First-principles data

PBE predicts that the (11-20) surface of Y2Sc2Si3 (P-6m2) (4.7 Å film) has an ionization energy of 2.86 eV.